We ran r2SCAN meta-GGA on MgB2SeS3 (Cm) (+2.25% biaxial strain in the (100) plane, other dimensions held) (remark: without LO-TO splitting) and found that its highest phonon wavenumber at q = 0 (without LO–TO splitting) is 754 cm⁻¹.
We ran DFT-LDA on hexagonal YHBrI (P6$_3$mc) and found that its softest optical mode frequency at q = 0 (negative if unstable) is 23.27 cm⁻¹.
We ran r2SCAN meta-GGA on orthorhombic Cs$_2$PtF$_2$Br$_2$ (Pmm2) and found that its density is 4.913 g/cm3, its average nearest-neighbor distance is 2.450 angstrom, its unit-cell parameter a is 4.350 angstrom, its b-axis lattice constant is 7.172 angstrom, its unit-cell parameter c is 7.136 angstrom and its d$_{avg}$ (F site to first-shell neighbours) is 2.040 angstrom.
We ran DFT (PBEsol) on Ba4SeTe3 (Cmmm) (-0.8% biaxial strain in the (001) plane) and found that its energy relative to the unstrained structure is 1.025 meV per atom and its half-trace of the in-plane stress tensor (compression negative) is -0.518 GPa.